{"compound": "HgCdS2", "space_group": "P3m1, no. 156", "system": "-1% uniaxial deformation along [0001]", "method": "Stillinger-Weber (force field)", "volume [Å³/atom]": 24.9}
{"compound": "zinc-blende GaP", "space_group": "F-43m", "method": "MACE-MPA-0+D3(BJ) (machine-learned potential)", "shear modulus (Hill average) [GPa]": 39.44, "Young's modulus (Hill average) [GPa]": 102.1, "elastic constant C11 [GPa]": 119.4, "elastic constant C12 [GPa]": 64.65, "elastic constant C44 [GPa]": 50.35, "Poisson's ratio (Hill average)": 0.295, "experiment": "shear modulus 56.5 GPa, Young's modulus 140 GPa, C11 140.5 GPa (298 K), C12 62.03 GPa, C44 70.47 GPa (single crystal, 300 K), Poisson's ratio 0.31 (single crystal)"}
{"compound": "B2 ZnAu", "method": "PBE", "remark": "without LO-TO splitting", "highest zone-center phonon [cm-1]": 131}
{"compound": "B5AlN6", "space_group": "R3, no. 146", "method": "PET-MAD-S 1.6 (machine-learned potential)", "volume [Å³/atom]": 6.6}
{"compound": "Ti2ZrNbSi4", "space_group": "Pmmm, no. 47", "system": "+0.8% uniaxial deformation along [001]", "method": "PBEsol", "lattice constant a [Å]": 3.616, "lattice constant b [Å]": 4.442, "lattice constant c [Å]": 7.645, "density [g/cm³]": 5.303, "mean distance to the nearest neighbour [Å]": 2.600, "shortest distance from Nb to its first shell of neighbours [Å]": 2.684}
{"compound": "Sr2HfTiO6", "space_group": "Pmm2", "system": "+1% uniaxial strain along [010]", "method": "PBEsol", "longest distance from O to its first shell of neighbours [Å]": 2.083, "mean transverse strain [%]": -0.253}
{"compound": "Cu6GeGa", "space_group": "Pmm2, no. 25", "method": "SevenNet-l3i5 (machine-learned potential)", "bulk modulus [GPa]": 130}
{"compound": "BC8 Sn", "method": "LDA", "lowest optical phonon at the zone centre (negative if imaginary) [cm⁻¹]": 41.44}